According to r2SCAN+rVV10, an orthorhombic Bi<sub>2</sub>AgLiO<sub>4</sub>(100) slab [Iba2, no. 45] has an IP of 3.9 eV. At the r2SCAN level, the (010) surface of Ag2Zn2ThSiO4(AsO4)2 [C2/c] shows an IP of 5.9 eV. At the r2SCAN level, the (100) surface of LiBaAgSiTe4 [I-4] shows an IP of 5.3 eV. At the r2SCAN+rVV10 level, a tetragonal MgCN<sub>2</sub>(100) slab [I-42d, no. 122] shows an IP of 4.4 eV. According to r2SCAN, the (100) surface of Cs2LiBiO3 [P21/m] has an IP of 3.7 eV. According to r2SCAN+rVV10, a monoclinic TiIn<sub>2</sub>S<sub>5</sub>(131) slab [C2/m, no. 12] has an IP of 6.6 eV. At the r2SCAN level, the (010) surface of Cs2LiVO4 [Cmc21] shows an IP of 4.2 eV. At the r2SCAN+rVV10 level, the (11-20) surface of Mg2GaSbTe2 [P3m1] shows an IP of 5.2 eV. At the r2SCAN+rVV10 level, the (0001) surface of AlGeTe [R-3m] shows an IP of 5.0 eV. According to r2SCAN, a tetragonal Sc<sub>2</sub>Mn<sub>5</sub>S<sub>8</sub>(110) slab [I-4m2, no. 119] has an IP of 6.3 eV. According to r2SCAN, a trigonal Fe<sub>4</sub>SrO<sub>7</sub>(11-20) slab [P312, no. 149] has an IP of 5.3 eV. At the r2SCAN level, a monoclinic Nb<sub>4</sub>TiHfO<sub>8</sub>N<sub>4</sub>(130) slab [C2/m, no. 12] shows an IP of 6.4 eV. At the r2SCAN level, a rhombohedral Sc<sub>2</sub>CsSbO<sub>6</sub>(0001) slab [R-3, no. 148] shows an IP of 4.4 eV. According to PBEsol, the (0001) surface of Ba2LaAs2Cl [P-3m1] has an IP of 3.6 eV. According to r2SCAN, a tetragonal MoBa<sub>3</sub>N<sub>4</sub>(101) slab [P-42<sub>1</sub>c, no. 114] has an IP of 1.6 eV. According to r2SCAN+rVV10, an alpha-AgMgSb(001) slab has an IP of 4.4 eV. At the r2SCAN level, a tetragonal Bi<sub>2</sub>Ca<sub>3</sub>O<sub>8</sub>(101) slab [I4<sub>1</sub>/a, no. 88] shows an IP of 5.5 eV. At the r2SCAN level, the (102) surface of ZnGa2SiAs4 [I-42m] shows an IP of 5.2 eV. At the r2SCAN level, a K$_{4}$ZnSeS$_{2}$(001) slab [P$\bar{1}$] shows an IP of 3.9 eV. At the r2SCAN level, a monoclinic GaLaBa<sub>2</sub>O<sub>5</sub>(301) slab [P2<sub>1</sub>/c, no. 14] shows an IP of 4.0 eV. According to r2SCAN, a rhombohedral CaSrS<sub>2</sub>(10-14) slab [R-3m, no. 166] has an IP of 4.9 eV. According to r2SCAN, a cubic Dy<sub>2</sub>O<sub>3</sub>(111) slab [Ia-3, no. 206] (remark: 4f levels left out) has an IP of 5.7 eV. According to r2SCAN+rVV10, a cubic Mg<sub>8</sub>Cs<sub>2</sub>Te<sub>9</sub>(111) slab [Pm-3m, no. 221] has an IP of 3.8 eV. According to r2SCAN, a monoclinic WSn<sub>3</sub>O<sub>6</sub>(001) slab [C2/c, no. 15] has an IP of 6.2 eV. At the r2SCAN+rVV10 level, an AuIn$_{5}$Te$_{8}$(001) slab [P$\bar{4}$2m] shows an IP of 5.3 eV. According to r2SCAN, an orthorhombic PdCoNaO<sub>4</sub>(110) slab [Imma, no. 74] (treated as non-magnetic) has an IP of 5.0 eV. At the r2SCAN level, an orthorhombic CdAs<sub>2</sub>(100) slab [Pna2<sub>1</sub>, no. 33] shows an IP of 4.8 eV. According to r2SCAN+rVV10, a gamma-MnS(10-10) slab has an IP of 5.9 eV. According to r2SCAN, a tetragonal Al<sub>2</sub>AsP(112) slab [P-4m2, no. 115] has an IP of 5.8 eV. According to r2SCAN+rVV10, a rhombohedral Ir<sub>2</sub>Si<sub>3</sub>Te<sub>3</sub>(0001) slab [R-3, no. 148] has an IP of 5.0 eV. According to r2SCAN, the (112) surface of Ba2CsFO4Si [I4/mcm] has an IP of 3.2 eV. At the r2SCAN level, an orthorhombic Zn<sub>5</sub>Rb<sub>2</sub>Sb<sub>4</sub>(100) slab [Cmcm, no. 63] shows an IP of 2.7 eV.